Within GGA-PBE, the (001) surface of Al₄GeO₈ (space group #12) (slab thickness = 7.6 Å) (remark: doubtful: it includes the strain energy of another functional's geometry) is found to have a γ_surf of 1.26 J/m².
Within PBE+D3(BJ), the (112̄0) surface of ordered Mg₀.₂₅Cd₀.₂₅Zn₀.₅S (space group #156) (slab thickness = 3.9 Å) (remark: doubtful: it includes the strain energy of another functional's geometry) is found to have a γ_surf of 0.63 J/m².
The (112̄0) surface of copper indium oxide (space group #156) (slab thickness = 3.4 Å) was studied in PET-OMat-S (machine-learned potential), where its γ_surf equals 0.45 J/m².
Within GGA-PBEsol, the (001) surface of MnP-type cobalt monophosphide (slab thickness = 8.2 Å) is found to have a γ_surf of 1.81 J/m².
The (11-20) surface of RuCuAl4 (space group R-3m) (8.2 Å film) was studied in revPBE (remark: doubtful: it includes the strain energy of another functional's geometry), where its γ_surf equals 1.34 J/m².
The (010) surface of ordered NiGe₀.₅Si₀.₅ (space group #11) (slab thickness = 5.1 Å) was studied in WC (remark: doubtful: it includes the strain energy of another functional's geometry), where its γ_surf equals 1.91 J/m².
The (001) surface of CoPd (space group #12) (slab thickness = 4.4 Å) was studied in r²SCAN (remark: doubtful: it includes the strain energy of another functional's geometry), where its γ_surf equals 1.77 J/m².
The (010) surface of Pd₇Se₂ (space group #14) (slab thickness = 10.7 Å) was studied in r²SCAN (remark: doubtful: it includes the strain energy of another functional's geometry), where its γ_surf equals 1.11 J/m².
The (110) surface of AgCuAl2 (space group P4mm) (6.0 Å film) was studied in GGA-PBEsol, where its γ_surf equals 1.21 J/m².
The (101̄0) surface of CoCu (space group #164) (slab thickness = 6.5 Å) was studied in MACE-MPA-0 (machine-learned potential), where its γ_surf equals 1.78 J/m².
The (001) surface of YIn₂N₃ (space group #71) (slab thickness = 19.9 Å) was studied in SevenNet-l3i5 (machine-learned potential), where its γ_surf equals 1.57 J/m².
The (001) surface of cubic CsO4Cl (space group F-43m) (4.0 Å film) was studied in LDA (remark: doubtful: it includes the strain energy of another functional's geometry), where its γ_surf equals 0.12 J/m².